* C12H24N2Se2 (P-1): optB86b-vdW (remark: doubtful: it includes the strain energy of another functional's geometry) formation enthalpy -0.1 eV atom⁻¹